formula; system; method; remark; log10 of the rate constant of the reaction from the adsorbed state in s⁻¹ (250 °C)
bare Ru(0001); reaction Hf(OiPr)4 → Hf(OiPr)3* + OiPr* (Hf(OiPr)4 = tetraisopropoxohafnium), 1.57 nm² cell, gas at 10 Pa; transition-state theory on rev-vdW-DF2//r2SCAN+rVV10; "this method missed its lab check on sticking probabilities; the saddle may be that of another motion"; 8.1